1. calcium ferrite-type CaAl₂O₄, at 8 gigapascals: r2SCAN hole mass (harmonic mean over directions) 1.370 m_e